First-principles data

When zirconium titanium silicide (ZrTiSi2) [Pmn21] is calculated with r2SCAN+D3(BJ), the volume is 16 Å³ per atom. When hexagonal trinickel nitride is calculated with GGA-PBEsol, the lattice constant a is 4.549 Å and the lattice constant c is 4.242 Å. Experiment gives it a = 4.622, c = 4.306 Å. When TiMoCS [P-6m2] is calculated with GGA-PBE (remark: without LO-TO splitting), the highest zone-center phonon is 649 cm⁻¹. When a neutral Zr-on-Ge antisite in HfZrGeTiO8 [I-4] (60-atom cell, from the pure elements) is calculated with SevenNet-0 (machine-learned potential), the formation energy is -4.1 eV. We ran GGA-PBE on CsRbO6Cl2 [R3m] and found that its static dielectric constant is 6. We ran PET-OMat-S (machine-learned potential) on nickel indium antimonide (Ni3In2Sb2) [C2/m] and found that its shear modulus (Hill average) is 40.66 GPa, its Young's modulus (Hill average) is 106.3 GPa, its Poisson's ratio (Hill average) is 0.307, its longitudinal speed of sound in a polycrystal is 4.159 km/s, its transverse speed of sound in a polycrystal is 2.194 km/s and its elastic Debye temperature is 277.5 K. We ran HSEsol on a two-dimensional (2D) nanosheet of BiSb3SeS3Te2 (remark: doubtful: it includes the strain energy of another functional's geometry) and found that its energy of mixing from BiSb3Se4Te2 and BiSb3S4Te2 as such sheets is -1.723 meV/atom. When Ge2SiN4 [R3m] is calculated with GGA-PBE, the static dielectric constant is 16.